Within r²SCAN, Pt6 U1 Y1 [P4/mmm, #123] is found to have a density of states at the Fermi level with spin-orbit coupling of 0.61 per eV per atom.
Within r²SCAN+rVV10, MgSeO3·6H2O [R3] is found to have an average Bader volume per Mg atom of 4.7 Å^3, an average Bader volume per H atom of 1.6 Å^3, an average Bader volume per Se atom of 17.1 Å^3 and an average Bader volume per O atom of 17.4 Å^3.
Within r²SCAN+U+rVV10, Cu3 F12 Np1 Tl2 [R3̄m, #166] is found to have a zz component of the Tl electric-field-gradient tensor in its principal axis system of 0.84 ×10²¹ V/m², a (V_xx − V_yy)/V_zz at the Tl site of 0.72, a zz component of the Cu electric-field-gradient tensor in its principal axis system of -24.4 ×10²¹ V/m², a (V_xx − V_yy)/V_zz at the Cu site of 0.20, a magnitude of C_Q(Cu) of 130 MHz and a Cu NQR frequency ν_NQR (highest line) of 65.3 MHz.
Ag1 Cs2 Li1 Se2 [Ibam, #72] was studied in r²SCAN+rVV10, where its formation enthalpy equals -1.10 eV/atom.